When LaNCl [C2/m, monoclinic] is calculated with r2SCAN+rVV10, the shear modulus μ is 21.3 GPa and the Young's modulus is 53.4 GPa.
We ran r2SCAN on YNiAl₂Si [Cmmm, orthorhombic] and found that its magnetic moment per atom is 0.0 μB/atom.
When ThSnF₆ [P3, trigonal] is calculated with r2SCAN, the enthalpy of formation is -3.6 eV atom⁻¹.
When Mn₂Ni₂GeSe [P-4m2, tetragonal] is calculated with r2SCAN, the maximum local magnetic moment is 3.78 μ_B, the Js is 1.05 T, the abs((N_↑ − N_↓)/(N_↑ + N_↓)) at EF is 64 % and the magnetic energy difference ΔE = E_other − EFM (lowest-energy other order) is 133 meV per magnetic atom.
We ran r2SCAN linear response on Sr₃AgNiO₅ [Imm2, orthorhombic] and found that its energy width of the spin-wave dispersion from a linear-response (LR) calculation is 30 meV and its spin-wave speed c from linear-response exchange parameters is 10.3 km/s.
We ran r2SCAN on LuMnFeO₄ [Imma, orthorhombic] and found that its density ρ is 6.87 g/cm³, its signed distance to the hull of all other phases (positive above) is 88 meV atom⁻¹ and its cohesive energy is 5.85 eV atom⁻¹.
When SmMnCoSiC [Cmc2₁, orthorhombic] is calculated with r2SCAN, the shear modulus μ is 80 GPa and the Young's modulus is 200 GPa.
We ran r2SCAN on Ho₃WN₄ [Fm-3m, cubic] (treated as non-magnetic) and found that its enthalpy of formation is -1.4 eV atom⁻¹.